Computed values

crystal & symmetry & case & theory & result \\
\hline
Cu (copper) & Fm$\bar{3}$m, cubic & Pb solute atom at the (111) surface, unreconstructed, with the A step (close-packed, with a square microfacet), on the vicinal (557) surface with terraces 12.4 Å wide, one Pb per 7.6 Å of step, with Pb in place of a top-layer Cu atom at the step's foot & GGA-PBEsol & vertical position with respect to the bulk-terminated step edge (positive upward) -0.97 Å; signed horizontal distance from the ideal, unrelaxed step edge (downhill positive) 1.84 Å; closest Pb-Cu contact 2.51 Å \\
Co (cobalt) & Fm$\bar{3}$m, cubic & Si solute atom at the (111) surface, unreconstructed, with the B step (close-packed, with a triangular microfacet), on the vicinal (332) surface with terraces 11.3 Å wide, one Si per 7.3 Å of step, with Si in place of a top-layer Co atom at the step's foot & GGA-PBEsol & vertical position with respect to the bulk-terminated step edge (positive upward) -2.00 Å; signed horizontal distance from the ideal, unrelaxed step edge (downhill positive) 0.76 Å; closest Si-Co contact 2.39 Å \\
Al & Fm-3m & adsorbed atomic H on the (111) surface, unreconstructed, with the B step (close-packed, with a triangular microfacet), on the vicinal (332) surface with terraces 13.1 Å wide, one H per 8.5 Å of step, with H at the step, bonded to 2 Al of the step's edge & GGA-PBEsol & vertical position with respect to the bulk-terminated step edge (positive upward) 0.90 Å; signed horizontal distance from the ideal, unrelaxed step edge (downhill positive) 0.51 Å; closest H-Al contact 1.83 Å \\
Ru (ruthenium) & P6$_{3}$/mmc, hexagonal & W solute atom at the (0001) surface, unreconstructed, with the A step (close-packed, with a square microfacet), on the vicinal (01-19) surface with terraces 10.5 Å wide on average, between A and B steps in turn, one W per 8.1 Å of step, with W in place of a top-layer Ru atom at the step's foot & GGA-PBEsol & vertical position with respect to the bulk-terminated step edge (positive upward) -2.03 Å; signed horizontal distance from the ideal, unrelaxed step edge (downhill positive) 1.59 Å; closest W-Ru contact 2.56 Å \\